Formula; Space group; Case; Theory; Remark; Result
HfZrO4; Pc; Co migration by the interstitial mechanism, an ordered alloy, path: the lowest for long-range travel along one line, charge +3; PBEsol; "a change of spin could lower the barrier; a rival form or path lies close; the supercell may bias an open shell's anisotropy; not checked against measurements"; "minimum eigenvalue of ΔPij = Pij(saddle) − ⟨Pij(ground state)⟩, averaged over orientations, P being the elastic dipole tensor (positive for expansion) -9.4 eV; intermediate principal value of the saddle-point elastic dipole tensor relative to the orientation-averaged ground state (positive = expansive) 2.5 eV; highest principal value of the activation elastic dipole tensor (saddle point minus orientation-averaged ground state, positive for expansion) 7.7 eV"
bare C54-TiSi2(001); -; H2 adsorbed, 1.57 nm² cell; RPBE//r²SCAN+rVV10; "not checked against measurements; the slab has a lower form"; energy change on adsorption of the intact molecule (negative if bound) -0.17 eV
non-crystalline In-Ga oxide of metal composition In:Ga = 1:5; -; Ga atom (bonded to 4 O at 1.81 to 1.92 Å), quenched structure 1, no defects; LAK on r²SCAN geometries; "such values missed their lab check; a learned potential made the glass"; ⁷¹Ga quadrupolar coupling constant C_Q 24.2 MHz
amorphous-phase InGaZnO4; -; "O atom (bonded to 2 In, 1 Ga and 1 Zn; 2.06 Å from the defect) at an O vacancy holding one H (charge -1; as H on metal; the missing O was bonded to 2 In, 1 Ga and 1 Zn; nearest metals In at 1.6 Å, In at 2.0 Å, Zn at 2.2 Å, Ga at 3.3 Å and Ga at 3.4 Å)"; HSE06 on r²SCAN geometries; "such values missed their lab check; a learned potential made the glass; metals trap two of the electrons, and in HSE06 such forms are almost never as stable as charge +1"; ¹⁷O quadrupole coupling constant (C_Q) 1.95 MHz
the gas-phase dissociative electron attachment e⁻ + TaCl4Br → TaCl3Br⁻ + Cl; -; -; ωB97M-V//ωB97X-D3(BJ); "not checked against measurements; a ground state's spin is unsure"; thermochemical threshold at 0 K 1.49 eV
an isolated pair of neutral Mo and La atoms; -; lowest electronic state found, classical scattering by the repulsive part of the potential, by centre-of-mass energy; scalar-relativistic MP2; "not checked against measurements; far from CCSD(T), as second order isn't enough"; diffusion cross section at 100 eV 5.22 Å²
MeSO3H adsorbed on Si0.5Ge0.5(100)-(2×1), with one H on each dimer atom; -; coverage 0.82 per nm², intact; RPBE-D3//r²SCAN+rVV10; "not checked against measurements; one random arrangement of the alloy"; adsorption energy E_ads (negative = exothermic) -0.41 eV
amorphous Ta2O5 with 4.7 OH/nm²; -; reaction O-H* + Ru(acac)2(CO)2 → O-Ru(acac)(CO)2* + Hacac (Ru(acac)2(CO)2 = bis(acetylacetonato)dicarbonylruthenium), surface cell area 1.27 nm²; ωB97M-V//r²SCAN+rVV10; "not checked against measurements; one patch of a glass that a learned potential made; the slab has a lower form"; "ΔE, separated reactants → adsorbed products -0.77 eV; reaction energy to the fully separated products, referenced to the separated reactants -0.57 eV; byproduct desorption energy, E_des 0.19 eV"
a vacancy of Si in free-standing monolayer WSi2N4; -; -; dielectric-dependent range-separated hybrid r²SCAN; "a shallow level, mostly set by the cell's size; depends on the cell's size; such values missed their lab check"; "(0/1−) defect level above the top of the valence band 0.54 eV; (0/1−) defect level below the bottom of the conduction band 2.72 eV; vacuum-aligned ε(0/-1) -5.25 eV"
S substituting for Co at the coincidence interface of Si-terminated CoSi2(111) with Ta-terminated WC-type TaN(0001); -; 1 solute per 0.86 nm², 7:12 surface unit cell match, twist angle 10.9°, TaN strain -2.2% and -2.2%; PBEsol; "the same calculation in r2SCAN missed its lab check; an idealized interface, with no sites tried inside the TaN; the conductor would break within itself first"; Δ(2γ_int) per solute atom in the Rice-Wang model, solute on the TaN fracture surface (negative = embrittling) -3.62 eV
the gas-phase ion-pair formation e⁻ + AsF2Cl → AsFCl⁺ + F⁻ + e⁻; -; -; CCSD(T)//ωB97X-D3(BJ); not checked against measurements; thermochemical threshold at 0 K 10.23 eV
clean NiAl(110); -; "surface Al atom (bonded to 6 Ni and 2 Al, and to N of the adsorbate; 0.3 Å above the adsorbate-free surface's top heavy atom) beside intact adsorbed HNEt2, surface coverage 1.08 nm⁻²"; RPBE ΔSCF on r²SCAN+rVV10 geometries; its lab check passed, but had no case like this; ΔBE(Al 2p3/2) vs. the substrate peak 0.30 eV